Calculated properties

According to DFT-HSE06, monoclinic SnNaF₅ (C2/c) has a calculated least direct gap of 6.96 eV.
According to DFT-r2SCAN, the (111) tetragonal Ta₂Si surface (I4/mcm) has a surface energy of 2.75 J/m².
According to HSE06, without spin-orbit coupling, tetragonal CuPN₂ (I-42d) has a calculated band gap in the cell of 3.27 eV.
At the DFT-HSE06 level, Cs2Pd2RhSe4 (Fmmm) (remark: the magnetic order is undecided) shows a net moment of 0.11 μB per atom.